Simulation summary

compound  space group  method  wire-grid polarisation extinction ratio for 193 nm light [dB]  WGP transmittance at 193 nm [%]
PbBi2Te4  R-3m  Meep, on r2SCAN with the gap of HSE06  9.9  23
Mn6Fe7  R-3m, no. 166  Meep, on r2SCAN  12.2  27
K2NiF4-type Sr2VO4  -  Meep, on r2SCAN  19.0  39